Formula & Symmetry & System & Functional & Remark & Result & measured \\
\hline
ordered W0.25Mo0.75S2 & Pmm2 & +2% (010) biaxial strain & GFN1-xTB (tight binding) & doubtful: it relaxed to a cell whose proportions differ from the given one's by over 8% & electron band mass 0.78 m₀ & - \\
PtRu3 & Pmm2 & - & r2SCAN+rVV10 & - & mean atomic volume 13.9 Å^3/atom & - \\
ScB7N8 & P-6m2 & - & PBE+D3(BJ) & - & density of electronic states g(E) within roughly 0.4 eV on either side of the Fermi level 0.090 states/eV per atom & - \\
Sn2HfS6 & C2/m & - & PET-OMat-S+D3(BJ) (machine-learned potential) & - & mean atomic volume 22.4 Å^3/atom & - \\
VWSe4 & P-6m2 & - & PBE+D3(BJ) & - & E_f -0.63 eV/atom & - \\
ordered SrHf0.5Ti0.5O3 & Fm-3m & - & GGA-PBEsol & - & electron band mass 0.59 m₀ & - \\
Al2NP & P3m1 & under 5 GPa pressure & PET-OMAD-S+D3(BJ) (machine-learned potential) & - & mean atomic volume 14.0 Å^3/atom & - \\
ordered K0.5Na0.5AlTe2 & I422 & - & GGA-PBEsol & without LO-TO splitting & ω_max(Γ) 335 1/cm & - \\
Ni6Co4LaGd & Pmmm & - & PBE+U & - & largest local spin magnetic moment μ_spin 6.990 μB & - \\
Au6HgSn & R-3m & - & LDA & - & density of electronic states g(E) within roughly 0.2 eV on either side of the Fermi level 0.286 states/eV per atom & - \\
ordered HfSn0.5Ge0.5O4 & Immm & uniaxial [100] strain of -2.4% & GGA-PBEsol & - & unit-cell parameter a 6.092 Å; length of lattice vector b 6.725 Å; unit cell dimension c 6.735 Å; mass density 8.139 g cm⁻³; ⟨dNN⟩ 1.968 Å; minimum distance from Hf to its nearest neighbors 2.026 Å & - \\
ScInAsI & P-6m2 & under 2 GPa pressure & rev-vdW-DF2 & - & unit-cell parameter a 3.918 Å; unit cell dimension c 17.54 Å; mass density 5.152 g cm⁻³; ⟨dNN⟩ 2.734 Å; minimum distance from I to its nearest neighbors 3.019 Å; largest I–ligand distance in the first coordination shell 3.019 Å & - \\
Sn2GeC & P-4m2 & +1% (001) biaxial strain & r²SCAN & - & out-of-plane strain ε⊥ for the (001) orientation -0.814 % & - \\
wurtzite GaN & P63mc & +1% (0001) biaxial strain & AM05 & - & electron band mass 0.16 m₀ & unstrained GaN (wurtzite, P63mc): electron mass = 0.2 m_e (300 K) \\
Lu2O3 & P-3m1 & cell parameters taken from La2O3 & GGA-PBE & - & lowest optical-branch frequency at the BZ center (negative for an imaginary mode) -138.6 1/cm; mean clamped-ion dielectric constant 4.427 & unstrained Lu2O3 (Ia-3): electronic permittivity = 4 \\
Heusler Zn2CuAu & - & - & LDA & - & density of electronic states g(E) within roughly 0.2 eV on either side of the Fermi level 0.245 states/eV per atom; average vF 13.60 10⁵ m/s & - \\
monoclinic Cr3Se4 & C2/m & uniaxial strain ∥ [010]: +1.6%, transverse dimensions constant & PET-OMat-S (machine-learned potential) & - & strain energy Es 1.621 meV per atom; stress along the uniaxial loading direction (positive for tension) 1.579 GPa & - \\
ordered In0.25Ga0.375Al0.375N & Pm & +1% biaxial strain parallel to (100), zero out-of-plane strain & PBE0@PBE & - & calculated band gap 3.23 eV & - \\
BaSrZr2O6 & Amm2 & +1.5% biaxial strain in the (010) plane & GGA-PBE & - & calculated minimum direct band gap 3.393 eV & - \\
NiAl & R-3m & - & GGA-PBE & - & mass density 5.642 g cm⁻³; ⟨dNN⟩ 2.509 Å; unit-cell parameter a 2.731 Å; unit cell dimension c 11.71 Å; minimum pair distance r_min around Ni sites 2.509 Å & NiAl (B2, Pm-3m): density = 5.9 g/cm³ \\
Ga2YLaO6 & R32 & under 15 GPa pressure & GGA-PBE & - & relative change in volume ΔV/V0 -7.379 % & - \\
RuIrCuAl & P4mm & - & SevenNet-l3i5 (machine-learned potential) & - & mean atomic volume 13.5 Å^3/atom & - \\
GeSe & - & sheet & GGA-PBEsol & - & unit-cell parameter a 3.940 Å; length of lattice vector b 4.062 Å; ⟨dNN⟩ 2.508 Å; thickness between the outermost atoms 2.649 Å & - \\
Co3Mn3AsSbP & P-6 & under 2.5 GPa pressure & GGA-PBE & - & relative change in volume ΔV/V0 -1.588 % & - \\
Sn2Si3C4Ge & R3m & +1% biaxial strain in the (0001) plane & MACE-MPA-0 (machine-learned potential) & - & mean atomic volume 15.0 Å^3/atom & - \\
HfN & Fm-3m & cell parameters taken from InN & PET-OMAD-S (machine-learned potential) & - & B0 165 GPa & unstrained HfN (rock salt, Fm-3m): bulk modulus = 306 GPa \\
double perovskite AlLiNa2H6 & - & uniaxial [110] strain of -2% & GGA-PBEsol & - & mass density 1.498 g cm⁻³; ⟨dNN⟩ 1.913 Å; minimum distance from Al to its nearest neighbors 1.741 Å; largest Al–ligand distance in the first coordination shell 1.756 Å; mean transverse strain ε_trans 0.365 % & unstrained AlLiNa2H6 (Fm-3m): density = 1.405 g/cm³ \\
TiNbSr2O6 & P4/mmm & - & r²SCAN & - & mass density 5.425 g cm⁻³; ⟨dNN⟩ 2.135 Å; unit-cell parameter a 3.982 Å; unit cell dimension c 7.954 Å; avg. NN distance at the Nb site (6 neighbors) 1.994 Å & - \\
NiCoFeCr & Pmm2 & - & MEAM (force field) & - & lowest optical-branch frequency at the BZ center (negative for an imaginary mode) 84.43 1/cm & - \\
Ti3WO8 & Cmmm & - & GGA-PBE & - & largest local spin magnetic moment μ_spin 0.164 μB & - \\
ordered In0.5Ga0.5S & - & atomically thin sheet, cell parameters taken from InGaSe2 & HSE03 & doubtful & IP 6.61 eV & - \\
SnZnSb2 & I-42d & - & BLYP+D3 & doubtful: the differences between the cells may be largely numerical noise or rounding & lowest optical-branch frequency at the BZ center (negative for an imaginary mode) 42.38 1/cm & - \\